Computed values

We ran LAK on r2SCAN geometries on a Ga atom (bonded to 4 O; 3.88 Å from the defect) at an O vacancy holding two H (charge 0; as two H on metals; the missing O was bonded to 2 In and 2 Zn; nearest metals In at 2.0 Å, Zn at 2.2 Å, In at 2.3 Å, Zn at 2.5 Å and Zn at 3.5 Å) in InGaZnO4 in a low-density amorphous state at 5.53 g/cm³ (remark: such values missed their lab check; a learned potential made the glass; the sign means little, as η is near 1) and found that its quadrupole interaction constant C_Q of the ⁷¹Ga nucleus is -14.4 MHz.